First-principles data

Formula  Space group  System  Method  Effective mass of electrons [m₀]
Sr$_{2}$HfTiO$_{6}$  Pmm2  ε$_{biax}$ = +1.2% in the (001) plane  DFT-PBEsol  1.26